We ran DFT-r2SCAN on WCrMo in Fmm2 and found that its calculated Eg is 0.00 eV.